First-principles data

Q: What does r2SCAN give for Al₂CaTe₄ [I422]?
A: The magnetic moment is 0.00 μB per atom.

Q: What does r2SCAN give for ZrHf₄Pb₅O₁₅ [R3m]?
A: The shear elastic modulus is 66 GPa and the Young modulus is 171 GPa.